## ZrNbC2 (R-3m), (11-20) surface, 8.0 Å film
optB88-vdW results
computed band gap Eg: 0.0 eV

## MgSn₂O₃ (No. 36)
r²SCAN+D3(BJ) results
computed band gap Eg: 1.3 eV

## InGaN2, (11-20) film, about 8 Å thick (on the ordered crystal's own axes)
SCAN results
computed band gap Eg: 1.0 eV

## Re₃Te₂Se₂Br (No. 2)
HSE06@PBE results
computed band gap Eg: 1.2 eV